At the PBEsol+DMFT level, MnFeNi (space group Imm2, #44) shows a largest lasting moment of a d shell in the paramagnet of 1.215 μB, a largest instantaneous moment of a d shell of 2.414 μB and a mass enhancement of the quasiparticles of 2.325.